According to DFT-PBEsol, IGZO (space group No. 160) (+1.5% uniaxial deformation along [1-100], cell otherwise fixed) has a lowest optical phonon at the zone centre (negative if imaginary) of 87.03 cm⁻¹.
According to r2SCAN+D3(BJ), Ta3S2 (space group I4/mmm) (on the lattice of V3S2) (remark: doubtful: a control may not isolate what it is meant to, or may not be quite as described) has a lowest optical phonon at the zone centre (negative if imaginary) of 102.4 cm⁻¹.
According to DFT (r2SCAN), CoCu2In2 (space group P3m1) (remark: doubtful) has a lowest optical phonon at the zone centre (negative if imaginary) of -58.34 cm⁻¹.
At the hybrid DFT (HSE06) level, Cu2MgSi2Sr (space group No. 164) shows a lowest optical phonon at the zone centre (negative if imaginary) of 94.81 cm⁻¹.